## β-Ga2O3, vacancy-nitrogen pair (Va_Ga–N_O), charge +3, spin 1/2, on the Ga site with 4 O at a mean 1.84 Å and the O site with 3 Ga at a mean 1.91 Å, about Cs symmetry, nucleus: Ga with 4 O at 1.83 to 1.86 Å, 5.49 Å from the atom with the most spin
r2SCAN on HSE06 geometries results
CQ(⁶⁹Ga): 17.5 MHz
∫(ρ↑ − ρ↓) dV over the atom's Voronoi cell: 0.001 electrons

## wurtzite GaN [P63mc], Na on Ga's site, charge 0, spin 1, about Cs symmetry, nucleus: Ga with 4 N at 1.93 to 1.94 Å, 1.94 Å from the atom with the most spin, mean of 2 alike, the higher in isotropic coupling's size of 2 such
HSE06 results
CQ(⁶⁹Ga): 14.4 MHz
quadrupole asymmetry parameter: 0.37
∫(ρ↑ − ρ↓) dV over the atom's Voronoi cell: -0.007 electrons
s-orbital spin population in the atom's PAW sphere: -0.006 electrons
atomic p spin population ρp (PAW sphere): -0.011 electrons
d-projected spin magnetization within the atom's PAW sphere: 0.009 electrons

## Ga1 In1 O4 Zn1 [P2/m, No. 10], fluorine in an interstitial position, Ga and Zn ordered in rows, charge 0, spin 1/2, about Cs symmetry, nucleus: Ga with 5 O at 1.94 to 2.11 Å and 1 F at 2.03 Å, 4.26 Å from the atom with the most spin
PBEsol on HSE06 geometries results
CQ(⁶⁹Ga): 5.87 MHz
∫(ρ↑ − ρ↓) dV over the atom's Voronoi cell: 0.001 electrons